Computed values

RbSrOsO4 (P4/nmm) by r2SCAN meta-GGA → ρ_calc 6.88 g cm⁻³, cohesive energy E_c 5.08 eV/atom
tetragonal Re2 Si2 Th1 (I4/mmm, tetragonal) by r2SCAN meta-GGA → ρ_calc 12.31 g cm⁻³, energy relative to competing phases 96 meV/atom, DOS at E_F 0.89 per eV per atom
LuCmO3 (Cmcm) by r2SCAN meta-GGA → ρ_calc 11.45 g cm⁻³, cohesive energy E_c 6.94 eV/atom
trigonal F6 Mn1 Tl2 (P-3m1, trigonal) by GGA-PBE → ρ_calc 6.18 g cm⁻³, energy relative to competing phases 8 meV/atom, cohesive energy E_c 3.87 eV/atom
trigonal Cu3 Mn1 O6 (P-3m1, trigonal) by r2SCAN+U → ρ_calc 4.87 g cm⁻³, energy relative to competing phases 111 meV/atom, DOS at E_F 0.30 per eV per atom
Cu2SnBr6 (R-3) by vdW-DF3-opt2 → ρ_calc 4.96 g cm⁻³, energy relative to competing phases 12 meV/atom
tetragonal Bi2 Cl1 Gd1 O4 (P4/mmm, tetragonal) by GGA-PBE → ρ_calc 7.98 g cm⁻³, energy relative to competing phases -64 meV/atom, cohesive energy E_c 4.83 eV/atom
tetragonal Ag2 Ca1 O4 (I4₁/a, tetragonal) by r2SCAN meta-GGA → ρ_calc 5.99 g cm⁻³, energy relative to competing phases -61 meV/atom, cohesive energy E_c 3.85 eV/atom
tetragonal As1 Cr1 O4 (I4₁md, tetragonal) by r2SCAN+rVV10 → ρ_calc 5.56 g cm⁻³, energy relative to competing phases 6 meV/atom, cohesive energy E_c 4.88 eV/atom
trigonal Fe4 K2 O7 (P-31m, trigonal) by r2SCAN meta-GGA → ρ_calc 4.32 g cm⁻³, energy relative to competing phases 4 meV/atom, cohesive energy E_c 4.85 eV/atom
orthorhombic Cl3 H3 N1 P1 (Pmn2₁, orthorhombic) by r2SCAN+D4 → ρ_calc 2.00 g cm⁻³, energy relative to competing phases 100 meV/atom
hexagonal Ge2 Si1 Tc3 Ti3 (P-62m, hexagonal) by r2SCAN meta-GGA → ρ_calc 7.73 g cm⁻³, energy relative to competing phases -61 meV/atom, cohesive energy E_c 5.84 eV/atom, DOS at E_F 0.30 per eV per atom
orthorhombic Cr5 O6 (Cmmm, orthorhombic) by r2SCAN+U → ρ_calc 5.06 g cm⁻³, energy relative to competing phases 166 meV/atom, DOS at E_F 0.08 per eV per atom
hexagonal Cu1 Ga1 U1 (P6₃mc, hexagonal) by r2SCAN meta-GGA → ρ_calc 10.69 g cm⁻³, energy relative to competing phases 50 meV/atom, cohesive energy E_c 4.24 eV/atom, DOS at E_F 0.19 per eV per atom
monoclinic Cl3 Ga1 S1 Se5 (Cm, monoclinic) by rev-vdW-DF2 → ρ_calc 3.03 g cm⁻³
triclinic Bi1 K1 O7 P2 (P1, triclinic) by r2SCAN meta-GGA → ρ_calc 4.11 g cm⁻³, energy relative to competing phases 27 meV/atom, cohesive energy E_c 4.93 eV/atom
2H-LiNbS₂ (P6₃/mmc, hexagonal) by r2SCAN meta-GGA → ρ_calc 4.29 g cm⁻³, energy relative to competing phases -61 meV/atom, cohesive energy E_c 4.98 eV/atom
TlPaSe3 (Pnma) by r2SCAN+rVV10 → ρ_calc 7.36 g cm⁻³, energy relative to competing phases 15 meV/atom, cohesive energy E_c 4.66 eV/atom
tetragonal B1 N1 Ni1 Sc1 (P4/nmm, tetragonal) by GGA-PBE → ρ_calc 5.22 g cm⁻³, energy relative to competing phases 24 meV/atom, cohesive energy E_c 6.20 eV/atom, DOS at E_F 0.41 per eV per atom
OsSBr7 (P1) by r2SCAN+rVV10 → ρ_calc 4.74 g cm⁻³, cohesive energy E_c 2.58 eV/atom
tetragonal Al1 Na1 Te2 (I-42d, tetragonal) by r2SCAN meta-GGA → ρ_calc 3.74 g cm⁻³, energy relative to competing phases -6 meV/atom, cohesive energy E_c 3.14 eV/atom
trigonal As1 I1 Se1 (P3m1, trigonal) by r2SCAN+rVV10 → ρ_calc 5.43 g cm⁻³, energy relative to competing phases 38 meV/atom, cohesive energy E_c 2.55 eV/atom
tetragonal As2 Ba1 Pt2 (P4/nmm, tetragonal) by r2SCAN meta-GGA → ρ_calc 10.68 g cm⁻³, energy relative to competing phases 70 meV/atom, cohesive energy E_c 4.67 eV/atom, DOS at E_F 0.61 per eV per atom
Ca5Ti3F16 (R-3m) by r2SCAN meta-GGA → ρ_calc 3.56 g cm⁻³, energy relative to competing phases 29 meV/atom, cohesive energy E_c 5.45 eV/atom
trigonal Ge1 O6 Sb2 (P312, trigonal) by r2SCAN+rVV10 → ρ_calc 6.21 g cm⁻³, energy relative to competing phases 100 meV/atom, cohesive energy E_c 4.55 eV/atom
hexagonal Sb3 Se1 Ti5 (P6₃/mcm, hexagonal) by GGA-PBEsol → ρ_calc 7.06 g cm⁻³, DOS at E_F 0.85 per eV per atom
Sc3CoC4 (Immm) by r2SCAN meta-GGA → ρ_calc 4.54 g cm⁻³, energy relative to competing phases -51 meV/atom, cohesive energy E_c 6.44 eV/atom, DOS at E_F 0.26 per eV per atom
monoclinic ordered GeSe₀.₅S₀.₅ (P2₁/m, monoclinic) by r2SCAN meta-GGA → ρ_calc 4.63 g cm⁻³, energy relative to competing phases 50 meV/atom, cohesive energy E_c 3.53 eV/atom
orthorhombic In1 Rh1 Y1 (Pnma, orthorhombic) by r2SCAN meta-GGA → ρ_calc 8.04 g cm⁻³, cohesive energy E_c 4.83 eV/atom, DOS at E_F 0.50 per eV per atom
monoclinic Ag1 Cl6 Cs1 Si1 (P2₁, monoclinic) by r2SCAN+rVV10 → ρ_calc 3.18 g cm⁻³, energy relative to competing phases 16 meV/atom, cohesive energy E_c 3.34 eV/atom
VMoSi4 (P4/mmm) by r2SCAN meta-GGA → ρ_calc 5.53 g cm⁻³, energy relative to competing phases 36 meV/atom, cohesive energy E_c 5.26 eV/atom, DOS at E_F 0.27 per eV per atom
triclinic Cu2 Mg1 O4 (P-1, triclinic) by r2SCAN meta-GGA → ρ_calc 4.58 g cm⁻³, energy relative to competing phases 63 meV/atom, cohesive energy E_c 4.21 eV/atom, DOS at E_F 0.04 per eV per atom